MgGaAlSnN4 in P-421c, (101) surface by r2SCAN → ionization energy 5.0 eV
TlSe-type In0.5Ga0.5Se in #140 by r²SCAN+rVV10 → volume 25 Å³/atom
Mg32BeV7O40 in #83 by r²SCAN+U → formation energy -2.9 eV/atom
CuCdBeGaTe4 (103) in #82 by r2SCAN (remark: may be polar) → surface energy 0.5 J/m2
LiNbO3-type zinc metatitanate in #161 by r2SCAN → theoretical band gap 3.3 eV; vs experiment: ZnTiO3 (R-3): band gap 3.1 eV
Hf2Zr5B4N4 (01-15) in #166 by r2SCAN → surface energy 2.4 J/m2
Ni7Ti9O24 in #146 by r2SCAN → energy above competing phases 44 meV/atom, states at Fermi level 0.20 per eV per atom
KSrCaNF2 in P21/m by r2SCAN → net magnetic moment 0.0 μB/atom